Simulation summary

With HSE06 ΔSCF on r2SCAN geometries, we obtain for a Ga atom (neighbours O at 1.81, 1.84 and 1.87 Å; H at 1.62 Å; nearest metal Zn at 3.13 Å; 1.6 Å from the defect) at an O vacancy holding one H (charge +1; as H on metal; the missing O was bonded to 1 In, 1 Ga and 1 Zn; nearest metals Ga at 1.6 Å, Zn at 2.1 Å, In at 2.5 Å, Zn at 3.0 Å and In at 3.6 Å) in InGaZnO<sub>4</sub> (amorphous, low density, 5.24 g/cm³) (remark: not checked against measurements; a learned potential made the glass; without the cell's charged background, about 0.2 eV higher per unit of positive charge) a core-level Ga 2p binding-energy shift (relative to its element's mean in the defect-free film) of 0.35 eV.